crystal  symmetry  case  theory  calculated direct gap Eg,dir [eV]  experiment
tetragonal WO₃  P4/nmm, no. 129  (100) biaxial strain, ε = -0.5%  PBE0@PBE  2.835  unstrained WO3 (P21/c): smallest direct gap = 3.5 eV (direct optical gap, photoelectrochemical)